DFT results

r²SCAN+rVV10 predicts that a freestanding (100)-oriented Hf₀.₅Zr₀.₅O₂ thin film 6 cation layers thick, cut from the ferroelectric orthorhombic Pca2_1 phase (polarized along c, alternating planes of hafnium and zirconium, 1 oxygen per 26 Å² of each face exchanged for 2 chlorine apiece) (remark: not checked against measurements; the k-mesh can miss a band edge) has an EA of the positively polarized surface of 4.19 eV.